HSE06 with r2SCAN's spin-orbit shift gives 1L-SnS2/1L-CdPSe3 a theoretical lower sheet's gap of 2.368 eV and a theoretical upper sheet's gap of 2.457 eV. HSE06 with r2SCAN's spin-orbit shift predicts that 1L-PtTeSe/1L-WSSe has a theoretical lower sheet's gap of 1.904 eV and a theoretical upper sheet's gap of 1.131 eV. HSE06 with r2SCAN's spin-orbit shift gives HfSe3 on HfSe2 a theoretical lower sheet's gap of 1.132 eV and a theoretical upper sheet's gap of 1.053 eV. HSE06 with r2SCAN's spin-orbit shift gives 1L-PtSSe/1L-In2Se3-oct a theoretical lower sheet's gap of 1.504 eV and a theoretical upper sheet's gap of 2.111 eV.